Relaxed structures from a DFT study of Mo on Al's site near the interface of amorphous Al2O3 on monolayer MoS2

They can include metastable forms and reference structures, such as a clean host or a free molecule. Learned potentials proposed many of the starting structures, and made any amorphous part.

A periodic cell (Al59H8Mo17O94S32, charge -1, net moment 2 μB), relaxed in r2SCAN+rVV10:
210
Lattice="12.6898 0 0 0 10.9897 0 0 0 19.6064" pbc="T T T"
S 3.543 1.654 1.502
S 6.705 1.654 1.5
S 9.871 1.658 1.508
S 1.94 4.407 1.513
S 5.121 4.4 1.498
S 8.29 4.404 1.498
S 11.465 4.405 1.494
S 3.548 7.141 1.498
S 6.707 7.15 1.506
S 0.365 7.151 1.483
S 9.868 7.159 1.498
S 1.969 9.887 1.524
S 5.131 9.892 1.506
S 8.287 9.896 1.505
S 11.432 9.896 1.514
S 0.332 1.667 1.571
Mo 11.466 6.241 3.038
Mo 0.339 8.972 3.045
Mo 1.955 0.748 3.059
Mo 5.122 0.736 3.058
Mo 8.284 0.738 3.057
Mo 11.442 0.728 3.074
Mo 0.353 3.511 3.081
Mo 3.532 3.487 3.057
Mo 6.704 3.486 3.056
Mo 9.878 3.498 3.056
Mo 1.949 6.24 3.05
Mo 5.126 6.224 3.059
Mo 8.288 6.232 3.053
Mo 3.558 8.962 3.059
Mo 6.711 8.978 3.066
Mo 9.867 8.985 3.068
S 0.354 1.658 4.619
S 3.541 1.652 4.602
S 6.704 1.655 4.614
S 9.866 1.667 4.611
S 1.953 4.42 4.616
S 5.12 4.393 4.614
S 8.291 4.402 4.613
S 11.456 4.437 4.598
S 3.541 7.137 4.619
S 6.709 7.143 4.618
S 9.882 7.149 4.603
S 0.361 7.15 4.601
S 1.94 9.877 4.567
S 5.126 9.897 4.619
S 8.288 9.901 4.625
S 11.463 9.888 4.621
H 1.948 10.584 6.573
H 8.601 6.661 6.717
H 9.074 1.639 7.01
H 2.991 2.343 7.054
O 2.061 2.568 7.28
O 11.351 3.524 7.357
O 2.283 10.865 7.441
O 4.781 1.983 7.703
O 11.665 6.616 7.684
O 8.71 6.683 7.681
O 10.524 9.175 7.701
O 12.337 0.629 7.857
O 9.471 1.586 7.886
O 3.641 4.502 7.91
O 0.747 8.896 7.885
Al 11.96 4.929 8.107
O 6.14 4.982 8.131
O 1.021 5.327 8.064
Al 1.333 1.235 8.23
Al 11.245 2.027 8.168
Al 10.276 7.565 8.211
Al 11.997 9.862 8.245
Al 0.832 7.134 8.302
O 2.727 7.571 8.281
Al 5.087 3.543 8.387
Mo 4.354 6.303 8.411
O 6.066 7.562 8.362
Al 2.037 3.965 8.484
Al 2.552 9.358 8.465
O 4.543 9.944 8.461
Al 7.228 6.258 8.625
Al 5.192 0.625 8.687
O 6.868 1.059 9.137
O 0.521 2.775 9.22
Al 8.577 1.383 9.428
Al 5.615 8.863 9.383
O 2.38 1.1 9.657
O 10.887 1.948 9.936
O 11.559 4.852 9.858
O 10.124 7.267 9.927
O 0.257 7.311 10.007
O 12.046 9.906 10.033
O 9.404 0.053 10.233
O 5.248 3.35 10.168
O 2.624 3.754 10.155
O 2.199 9.651 10.239
O 7.65 6.212 10.331
O 3.827 6.136 10.427
O 6.946 9.42 10.358
O 4.895 0.572 10.509
O 8.041 2.589 10.64
Al 1.634 2.368 10.667
Al 11.802 3.299 10.676
Al 11.25 0.298 10.832
Al 11.556 6.42 10.764
Al 3.171 0.139 10.939
Al 6.216 1.926 10.88
O 4.727 8.578 10.877
Al 0.622 8.843 10.904
Al 4.012 4.446 11.074
Al 8.3 10.138 11.202
O 0.187 0.943 11.388
Al 8.978 7.188 11.366
Al 3.49 7.529 11.539
O 0.513 3.256 11.849
Al 6.857 5.63 11.794
Al 5.688 9.949 11.785
O 9.239 8.861 11.936
O 10.585 3.549 12.041
O 7.092 0.219 12.067
O 2.637 1.668 12.147
Al 8.864 3.147 12.072
O 10.278 6.25 12.126
O 1.832 7.892 12.09
O 5.34 4.956 12.283
O 12.605 5.711 12.263
O 12.136 8.448 12.351
O 3.956 10.349 12.414
O 10.685 10.864 12.533
O 5.876 2.311 12.645
O 2.914 4.381 12.615
O 7.736 4.34 12.686
O 7.763 6.819 12.752
Al 0.785 1.559 12.922
Al 1.052 4.443 13.098
Al 10.984 4.955 13.109
Al 0.546 7.171 13.133
Al 10.657 9.151 13.117
O 8.846 1.84 13.227
O 4.079 7.133 13.236
O 6.255 9.034 13.228
Al 3.253 2.721 13.629
Al 10.344 1.09 13.729
Al 7.1 1.279 13.652
Al 6.078 3.843 13.729
O 1.442 0.043 13.788
Al 3.181 10.818 13.859
Al 3.478 5.599 13.971
O 12.031 1.577 14.095
O 1.514 2.868 14.147
Al 8.14 5.74 14.109
O 1.631 5.875 14.142
Al 4.942 8.363 14.169
O 12.221 4.367 14.328
O 9.667 4.813 14.322
O 4.326 3.923 14.539
O 9.511 8.637 14.525
O 3.797 1.282 14.637
O 12.195 7.168 14.675
O 6.887 2.64 14.844
O 6.585 5.279 14.795
Al 7.502 9.164 14.784
O 6.979 10.93 14.839
O 3.684 9.478 14.918
O 11.724 9.762 14.885
Al 0.292 10.946 15.099
O 9.804 0.455 15.233
Al 12.613 2.841 15.397
O 6.052 8.262 15.523
Al 0.081 5.653 15.676
O 3.78 6.028 15.712
O 8.472 6.573 15.743
Al 10.111 7.169 15.808
Al 12.582 8.369 16.006
Al 9.914 4.374 16.054
O 1.186 9.61 16.145
Al 10.065 9.824 16.05
O 10.82 2.846 16.242
O 0.53 1.293 16.265
Al 4.129 1.426 16.385
Al 4.308 4.434 16.415
O 11.023 5.707 16.399
O 0.683 4.126 16.517
Al 2.912 9.538 16.501
O 8.281 9.639 16.455
Al 7.017 2.776 16.611
Al 7.078 5.519 16.588
Al 7.103 0.039 16.681
Al 9.875 1.419 16.706
O 1.018 6.978 16.667
O 3.337 2.942 16.779
O 8.335 4.149 16.793
O 10.946 8.373 16.788
O 5.768 1.327 16.908
O 5.882 4.112 17.038
Al 2.731 6.657 17.015
O 3.042 0.198 17.187
O 8.186 1.467 17.164
Al 5.603 8.099 17.214
O 3.673 8.176 17.343
O 10.609 0.015 17.488
Al 1.998 3.764 17.598
Al 1.403 0.79 17.688
O 6.33 6.657 17.69
O 5.989 9.802 17.723
O 2.966 5.17 17.904
H 11.376 10.846 18.074
H 5.508 10.218 18.449
O 1.549 2.355 18.586
O 0.366 10.759 18.596
H 0.642 10.177 19.308
H 1.006 2.348 19.403

A periodic cell (Al59H8Mo17O94S32, charge -1), relaxed in r2SCAN+rVV10:
210
Lattice="12.6898 0 0 0 10.9897 0 0 0 19.6064" pbc="T T T"
S 4.491 0.924 1.5
S 7.657 0.928 1.504
S 10.829 0.935 1.511
S 2.921 3.703 1.5
S 6.075 3.686 1.493
S 9.25 3.678 1.486
S 12.416 3.691 1.518
S 1.321 6.446 1.52
S 4.485 6.437 1.508
S 7.655 6.427 1.496
S 10.835 6.432 1.498
S 2.904 9.171 1.526
S 6.067 9.173 1.504
S 9.246 9.179 1.495
S 12.423 9.161 1.532
S 1.332 0.921 1.556
Mo 4.492 2.762 3.048
Mo 7.666 2.777 3.043
Mo 9.245 5.502 3.041
Mo 7.657 8.265 3.044
Mo 2.926 0.011 3.077
Mo 6.068 0.009 3.061
Mo 9.247 0.016 3.058
Mo 12.395 0.005 3.073
Mo 1.342 2.792 3.058
Mo 10.821 2.766 3.059
Mo 2.904 5.52 3.065
Mo 6.068 5.513 3.056
Mo 12.426 5.529 3.062
Mo 1.312 8.259 3.085
Mo 4.5 8.26 3.075
Mo 10.823 8.261 3.059
S 1.308 0.944 4.593
S 4.5 0.94 4.618
S 7.661 0.943 4.606
S 10.82 0.944 4.621
S 2.926 3.693 4.601
S 6.077 3.677 4.604
S 9.241 3.686 4.604
S 12.434 3.686 4.595
S 1.317 6.429 4.633
S 4.492 6.428 4.63
S 7.666 6.431 4.589
S 10.819 6.424 4.601
S 2.909 9.172 4.639
S 6.088 9.175 4.62
S 9.235 9.172 4.606
S 12.402 9.171 4.627
H 1.772 10.903 6.59
H 8.254 6.874 6.726
H 8.615 1.517 6.912
H 2.812 2.48 7.149
O 1.867 2.748 7.298
O 11.081 3.73 7.301
O 1.996 0.081 7.517
O 9.084 1.727 7.729
O 8.391 6.958 7.692
O 10.288 9.376 7.731
O 12.047 0.854 7.834
O 4.455 2.195 7.76
O 3.447 4.797 7.784
O 11.4 6.791 7.756
O 0.489 9.073 7.937
Al 10.831 2.191 7.981
O 5.974 5.079 8.107
Al 11.695 5.082 8.143
O 0.766 5.53 8.061
Al 10.005 7.765 8.224
Al 1.026 1.475 8.263
Al 11.753 10.081 8.258
Al 4.882 3.736 8.427
Al 1.784 4.172 8.411
Al 0.527 7.317 8.365
O 2.457 7.748 8.447
O 4.295 10.13 8.435
Mo 4.007 6.428 8.514
O 5.619 7.589 8.461
Al 2.251 9.541 8.498
Al 6.959 6.388 8.637
Al 4.936 0.814 8.69
O 6.601 1.293 9.139
O 0.308 3.021 9.213
Al 8.347 1.64 9.392
Al 5.303 9.041 9.391
O 2.038 1.321 9.715
O 10.448 2.175 9.742
O 11.301 4.96 9.885
O 9.857 7.448 9.933
O 2.475 4.033 10.045
O 12.642 7.504 10.057
O 11.794 10.177 10.057
O 9.08 0.238 10.191
O 5.005 3.552 10.203
O 7.386 6.432 10.333
O 6.654 9.602 10.307
O 1.907 9.866 10.275
O 4.607 0.754 10.505
O 3.426 6.436 10.488
Al 1.474 2.731 10.643
O 7.777 2.807 10.63
Al 11.562 3.311 10.658
Al 10.832 0.508 10.788
Al 11.261 6.539 10.757
Al 2.875 0.362 10.949
Al 5.972 2.119 10.882
O 4.415 8.815 10.889
Al 0.296 9.047 10.937
Al 3.793 4.742 11.063
Al 7.982 10.332 11.175
O 12.254 1.454 11.36
Al 8.713 7.39 11.361
Al 3.13 7.832 11.584
O 0.331 3.568 11.8
Al 6.603 5.865 11.797
Al 5.371 10.194 11.77
O 8.94 9.068 11.907
O 6.788 0.442 12.023
O 10.336 3.666 12.049
O 2.333 1.919 12.117
Al 8.59 3.362 12.064
O 9.957 6.372 12.095
O 1.486 8.176 12.16
O 5.079 5.224 12.268
O 12.294 5.948 12.28
O 11.792 8.684 12.367
O 3.643 10.589 12.432
O 10.328 0.1 12.518
O 5.595 2.529 12.639
O 2.642 4.641 12.603
O 7.457 4.556 12.678
O 7.497 7.044 12.761
Al 0.433 1.867 12.869
Al 0.763 4.709 13.098
Al 10.692 5.112 13.095
Al 10.327 9.399 13.126
O 8.527 2.059 13.218
Al 0.187 7.416 13.157
O 5.954 9.271 13.201
O 3.751 7.392 13.277
Al 2.945 2.962 13.606
O 1.092 0.302 13.678
Al 10.037 1.33 13.716
Al 6.804 1.505 13.651
Al 5.815 4.068 13.701
Al 2.835 0.075 13.861
Al 3.142 5.859 13.992
O 11.723 1.817 14.093
O 1.215 3.119 14.124
Al 7.865 5.956 14.113
O 1.311 6.136 14.141
Al 4.637 8.645 14.163
O 11.927 4.589 14.327
O 9.378 4.999 14.321
O 4.061 4.14 14.492
O 9.174 8.895 14.513
O 3.437 1.531 14.65
O 11.821 7.391 14.689
O 6.664 0.165 14.822
O 6.597 2.873 14.84
O 6.298 5.504 14.794
Al 7.21 9.39 14.782
O 3.387 9.752 14.925
O 11.405 10.004 14.861
Al 12.671 0.203 15.043
O 9.491 0.694 15.221
Al 12.32 3.071 15.404
O 5.744 8.493 15.509
Al 12.46 5.883 15.693
O 8.207 6.795 15.727
O 3.393 6.151 15.785
Al 9.856 7.385 15.786
Al 12.272 8.621 15.998
O 0.894 9.846 16.05
Al 9.628 4.591 16.062
Al 9.737 10.059 16.05
O 0.244 1.513 16.24
O 10.529 3.064 16.254
Al 4.1 4.593 16.286
Al 3.786 1.665 16.406
O 10.729 5.919 16.419
O 0.397 4.356 16.499
Al 2.596 9.772 16.502
O 7.956 9.876 16.456
Al 6.729 3.006 16.608
Al 6.81 5.758 16.594
O 0.691 7.237 16.642
Al 6.775 0.274 16.668
Al 9.564 1.646 16.701
O 3.055 3.232 16.808
O 8.05 4.376 16.796
O 10.635 8.615 16.774
O 5.442 1.571 16.883
O 5.612 4.348 17.042
Al 2.377 6.864 17.098
O 2.705 0.439 17.207
O 7.871 1.691 17.154
Al 5.289 8.331 17.205
O 3.359 8.391 17.316
O 10.274 0.237 17.485
Al 1.691 4.041 17.63
Al 1.052 1.02 17.713
O 6.054 6.906 17.674
O 5.641 10.05 17.693
H 11.076 0.074 18.028
O 2.435 5.493 18.138
H 5.165 10.478 18.414
O 0.018 10.886 18.489
O 1.183 2.601 18.573
H 0.123 10.437 19.333
H 0.682 2.727 19.401

A periodic cell (Al59H8Mo17O94S32, charge +2, net moment 1 μB), relaxed in r2SCAN+rVV10:
210
Lattice="12.6898 0 0 0 10.9897 0 0 0 19.6064" pbc="T T T"
S 3.696 1.596 1.512
S 6.864 1.592 1.512
S 10.034 1.593 1.517
S 5.281 4.341 1.505
S 8.45 4.343 1.505
S 11.626 4.347 1.498
S 2.104 4.352 1.521
S 0.526 7.098 1.498
S 3.705 7.087 1.51
S 6.866 7.091 1.513
S 10.026 7.101 1.505
S 2.122 9.833 1.531
S 5.283 9.834 1.521
S 8.446 9.836 1.515
S 11.594 9.834 1.531
S 0.493 1.598 1.583
Mo 11.624 6.184 3.048
Mo 2.114 0.687 3.078
Mo 5.279 0.679 3.074
Mo 8.447 0.677 3.072
Mo 11.608 0.67 3.09
Mo 0.514 3.448 3.088
Mo 3.696 3.428 3.071
Mo 6.866 3.427 3.067
Mo 10.041 3.438 3.065
Mo 2.111 6.183 3.067
Mo 5.285 6.165 3.07
Mo 8.451 6.172 3.064
Mo 0.507 8.918 3.067
Mo 3.71 8.909 3.078
Mo 6.869 8.921 3.078
Mo 10.027 8.922 3.083
S 0.514 1.602 4.639
S 3.699 1.596 4.625
S 6.864 1.598 4.632
S 10.034 1.607 4.623
S 5.283 4.335 4.628
S 8.454 4.342 4.627
S 2.108 4.359 4.626
S 11.619 4.38 4.606
S 0.516 7.089 4.622
S 3.704 7.077 4.636
S 6.869 7.083 4.63
S 10.039 7.086 4.62
S 2.104 9.822 4.6
S 5.283 9.838 4.637
S 8.447 9.84 4.642
S 11.621 9.829 4.642
H 2.04 10.628 6.59
H 8.438 6.71 6.746
H 8.799 1.381 6.946
H 3.157 2.315 7.272
O 2.175 2.558 7.292
O 11.331 3.431 7.267
O 3.519 4.806 7.529
O 2.208 10.852 7.522
O 11.487 6.463 7.729
O 8.607 6.693 7.702
O 12.291 0.61 7.832
O 9.29 1.518 7.761
O 10.613 9.086 7.751
O 4.647 2.03 7.864
Al 11.056 1.918 7.978
O 0.815 8.754 7.975
O 0.939 5.352 8.066
O 3.195 7.686 8.144
Al 1.267 1.305 8.225
O 6.256 4.756 8.176
Al 11.887 4.757 8.174
Mo 4.3 6.217 8.216
Al 0.417 7.051 8.309
O 5.968 7.374 8.326
Al 10.164 7.516 8.254
Al 12.056 9.841 8.262
Al 2.034 4.011 8.356
O 4.586 9.954 8.42
Al 2.593 9.347 8.481
Al 5.144 0.611 8.743
Al 5.744 3.141 8.65
Al 7.206 6.131 8.685
O 6.778 1.464 9.063
O 0.556 2.836 9.178
Al 5.578 8.776 9.316
Al 8.667 1.533 9.466
O 2.227 1.083 9.708
O 10.652 1.972 9.737
O 11.482 4.702 9.903
O 2.78 3.833 9.96
O 4.297 5.919 10.008
O 10.031 7.2 9.959
O 0.093 7.255 10.038
O 12.064 9.978 10.063
O 9.31 0.033 10.163
O 6.899 9.499 10.208
O 2.292 9.537 10.288
O 5.352 3.294 10.371
O 7.541 6.246 10.395
O 4.871 0.503 10.574
Al 1.742 2.572 10.606
O 8.055 2.602 10.745
Al 11.775 3.071 10.714
Al 11.049 0.287 10.811
Al 11.416 6.272 10.803
O 4.73 8.549 10.825
Al 3.09 0.21 10.949
Al 0.38 8.771 10.969
Al 6.277 1.883 11.09
Al 4.1 4.451 11.051
Al 8.237 10.133 11.167
O 12.427 1.275 11.375
Al 8.901 7.163 11.412
Al 5.674 9.965 11.672
O 0.595 3.365 11.774
Al 3.246 8.424 11.773
Al 6.745 5.725 11.885
O 9.132 8.854 11.918
O 7.043 0.288 11.975
O 2.602 1.689 12.081
O 10.581 3.436 12.114
O 10.116 6.092 12.118
Al 8.822 3.215 12.187
O 1.577 8.093 12.19
O 12.482 5.716 12.284
O 11.887 8.377 12.348
O 5.203 5.125 12.397
O 3.68 10.178 12.373
O 2.904 4.386 12.514
O 10.521 10.875 12.53
O 7.608 4.375 12.714
O 5.819 2.308 12.776
O 7.699 6.871 12.828
Al 0.665 1.679 12.867
Al 1.035 4.507 13.09
Al 10.926 4.894 13.152
Al 0.391 7.17 13.182
O 3.923 7.405 13.17
O 6.168 9.155 13.17
Al 10.515 9.183 13.158
O 8.757 1.87 13.297
Al 3.209 2.775 13.618
O 1.316 0.112 13.673
Al 10.274 1.124 13.748
Al 7.063 1.326 13.771
Al 6.032 3.873 13.832
Al 3.511 5.73 13.79
Al 3.047 10.855 13.863
O 1.631 5.963 14.007
O 11.961 1.617 14.102
O 1.467 2.914 14.096
Al 8.096 5.765 14.163
Al 4.922 8.461 14.178
O 12.188 4.4 14.364
O 9.588 4.754 14.353
O 4.278 3.948 14.515
O 3.729 1.302 14.587
O 9.398 8.701 14.552
O 12.065 7.153 14.715
O 6.537 5.32 14.849
O 11.661 9.777 14.844
O 6.861 2.688 14.933
Al 7.519 9.198 14.852
O 3.661 9.577 14.92
O 6.954 10.944 14.877
Al 0.209 0.009 15.046
O 9.767 0.487 15.269
Al 12.539 2.869 15.426
O 6.048 8.302 15.502
O 3.776 6.108 15.578
Al 12.65 5.661 15.76
O 8.454 6.582 15.776
Al 10.083 7.183 15.874
Al 12.537 8.412 15.981
Al 9.825 4.384 16.113
O 1.147 9.652 16.064
Al 10.016 9.866 16.103
O 0.489 1.319 16.242
O 10.764 2.873 16.281
Al 4.086 1.459 16.353
Al 4.246 4.497 16.353
O 0.621 4.148 16.539
O 10.945 5.708 16.471
Al 2.863 9.588 16.488
O 8.245 9.679 16.529
Al 7.014 5.544 16.645
O 0.97 7.007 16.617
Al 7.056 0.073 16.735
Al 6.95 2.814 16.701
O 3.284 2.969 16.714
Al 9.822 1.449 16.75
O 10.918 8.418 16.8
O 5.71 1.355 16.927
O 8.263 4.183 16.884
Al 2.706 6.703 16.882
O 5.795 4.157 17.055
O 3.001 0.239 17.17
O 8.134 1.496 17.222
Al 5.556 8.14 17.197
O 3.628 8.212 17.29
O 10.581 0.048 17.52
Al 1.982 3.797 17.56
Al 1.371 0.836 17.669
O 6.284 6.716 17.712
O 5.922 9.84 17.722
O 2.961 5.217 17.771
H 11.35 10.875 18.1
H 5.37 10.278 18.379
O 1.54 2.398 18.569
O 0.377 10.778 18.594
H 0.678 10.141 19.244
H 1.008 2.404 19.387

A periodic cell (Al59H8Mo17O94S32, charge -1), relaxed in r2SCAN+rVV10:
210
Lattice="12.6898 0 0 0 10.9897 0 0 0 19.6064" pbc="T T T"
S 1.284 1.038 1.619
S 4.434 1.04 1.591
S 7.589 1.043 1.583
S 10.774 1.057 1.57
S 2.874 3.837 1.59
S 6.015 3.807 1.577
S 9.184 3.803 1.554
S 12.37 3.826 1.562
S 1.274 6.578 1.606
S 7.584 6.553 1.584
S 10.775 6.567 1.557
S 2.864 9.275 1.64
S 5.992 9.279 1.625
S 9.173 9.299 1.573
S 12.375 9.285 1.613
S 4.43 6.572 1.667
Mo 9.191 0.141 3.131
Mo 12.349 0.146 3.14
Mo 1.275 2.911 3.119
Mo 4.446 2.882 3.144
Mo 7.605 2.89 3.124
Mo 10.779 2.898 3.116
Mo 9.197 5.637 3.108
Mo 12.359 5.657 3.127
Mo 7.603 8.387 3.149
Mo 10.76 8.389 3.132
Mo 2.861 0.133 3.166
Mo 6.014 0.132 3.162
Mo 6.021 5.615 3.152
Mo 2.833 5.655 3.172
Mo 1.255 8.382 3.184
Mo 4.444 8.384 3.243
S 1.242 1.086 4.667
S 4.436 1.059 4.714
S 7.614 1.066 4.692
S 10.769 1.08 4.686
S 2.859 3.807 4.684
S 6.024 3.785 4.707
S 9.195 3.811 4.67
S 12.377 3.817 4.657
S 7.616 6.539 4.678
S 1.233 6.552 4.736
S 10.758 6.555 4.673
S 9.187 9.305 4.694
S 12.334 9.311 4.707
S 2.832 9.315 4.751
S 6.05 9.312 4.751
S 4.433 6.612 5.024
H 1.819 10.967 6.545
H 8.286 6.89 6.689
H 8.598 1.474 6.898
H 2.893 2.527 7.233
O 11.099 3.646 7.272
Mo 4.241 6.68 7.292
O 1.942 2.813 7.368
O 1.995 0.113 7.486
O 9.101 1.647 7.703
O 4.525 2.294 7.726
O 11.353 6.645 7.738
O 8.434 6.97 7.654
O 10.446 9.276 7.698
O 12.086 0.81 7.8
O 3.559 4.909 7.762
O 6.092 5.146 7.77
O 2.986 7.956 7.817
O 0.617 8.953 7.92
Al 10.835 2.111 7.958
O 0.805 5.542 8.057
Al 11.755 4.926 8.184
Al 10.011 7.707 8.214
Al 11.879 10.035 8.237
Al 1.028 1.526 8.254
Al 4.978 3.879 8.31
Al 0.287 7.249 8.293
O 5.725 7.662 8.294
Al 1.987 4.311 8.395
Al 2.403 9.567 8.388
O 4.34 10.198 8.458
Al 6.972 6.413 8.553
Al 4.983 0.887 8.652
O 6.648 1.311 9.098
O 0.26 3.005 9.22
Al 8.394 1.606 9.389
Al 5.282 8.979 9.366
O 1.956 1.261 9.727
O 10.426 2.118 9.713
O 11.302 4.907 9.898
O 9.864 7.394 9.915
O 2.553 3.959 10.02
O 12.637 7.462 10.015
O 11.879 10.148 10.028
O 5.155 3.789 10.093
O 9.1 0.164 10.159
O 2.01 9.766 10.172
O 7.352 6.381 10.265
O 6.653 9.554 10.289
O 4.578 0.983 10.412
O 3.394 6.417 10.523
Al 1.484 2.725 10.614
O 7.807 2.78 10.614
Al 11.563 3.233 10.657
Al 10.841 0.432 10.77
Al 5.957 2.242 10.778
Al 11.262 6.493 10.763
Al 2.946 0.361 10.886
O 4.451 8.786 10.906
Al 0.367 8.997 10.897
Al 3.778 4.812 11.043
Al 7.996 10.271 11.15
Al 8.698 7.324 11.329
O 12.199 1.433 11.365
Al 3.171 7.758 11.572
Al 6.578 5.793 11.735
O 0.342 3.529 11.784
Al 5.45 10.061 11.811
O 8.949 8.996 11.874
O 10.343 3.616 12.042
O 6.819 0.313 12.062
O 2.325 1.887 12.101
Al 8.6 3.316 12.063
O 9.954 6.323 12.079
O 1.511 8.168 12.141
O 5.068 5.183 12.303
O 12.305 5.915 12.259
O 11.803 8.629 12.317
O 3.738 10.626 12.374
O 10.328 0.025 12.495
O 5.642 2.504 12.563
O 7.458 4.513 12.648
O 2.632 4.588 12.606
O 7.482 6.976 12.7
Al 0.447 1.821 12.841
Al 0.769 4.671 13.081
Al 10.695 5.065 13.077
Al 0.207 7.385 13.13
Al 10.332 9.323 13.087
O 8.541 2.002 13.2
O 5.984 9.155 13.245
O 3.745 7.356 13.309
O 1.118 0.25 13.648
Al 6.81 1.437 13.602
Al 2.935 2.928 13.581
Al 10.053 1.266 13.688
Al 5.82 4.021 13.667
Al 2.873 0.048 13.801
Al 3.146 5.809 13.978
O 11.739 1.756 14.076
O 1.21 3.072 14.115
Al 7.857 5.91 14.07
O 1.311 6.101 14.127
Al 4.646 8.57 14.201
O 11.931 4.548 14.303
O 9.373 4.952 14.292
O 4.072 4.081 14.472
O 9.194 8.841 14.491
O 3.444 1.499 14.627
O 11.83 7.357 14.657
O 6.664 0.114 14.811
O 6.589 2.812 14.801
O 6.303 5.452 14.782
Al 7.213 9.337 14.783
O 11.428 9.96 14.845
O 3.4 9.725 14.887
Al 0.002 0.165 15.016
O 9.506 0.642 15.198
Al 12.338 3.029 15.377
O 5.749 8.451 15.546
Al 12.473 5.849 15.662
O 8.207 6.759 15.689
Al 9.86 7.348 15.75
O 3.382 6.077 15.792
Al 9.641 4.547 16.027
Al 12.281 8.586 15.97
Al 9.756 10.014 16.026
O 0.904 9.816 16.052
O 0.261 1.475 16.222
O 10.542 3.021 16.227
Al 4.136 4.533 16.241
Al 3.797 1.633 16.381
O 10.735 5.881 16.383
O 7.974 9.832 16.441
O 0.408 4.319 16.474
Al 2.612 9.737 16.469
Al 6.787 0.228 16.649
Al 6.745 2.959 16.568
Al 6.826 5.716 16.573
O 0.696 7.205 16.615
Al 9.578 1.603 16.67
O 3.072 3.205 16.805
O 8.065 4.331 16.765
O 10.644 8.569 16.752
O 5.451 1.524 16.866
O 5.633 4.298 17.025
O 7.884 1.648 17.127
Al 2.373 6.822 17.095
O 2.725 0.402 17.188
Al 5.303 8.284 17.233
O 3.367 8.353 17.297
O 10.291 0.2 17.468
Al 1.7 4.023 17.615
Al 1.074 0.989 17.687
O 6.073 6.851 17.678
O 5.673 10.004 17.716
H 11.089 0.047 18.016
O 2.374 5.485 18.181
H 5.168 10.456 18.402
O 0.038 10.902 18.524
O 1.211 2.571 18.561
H 0.168 10.417 19.343
H 0.73 2.668 19.398
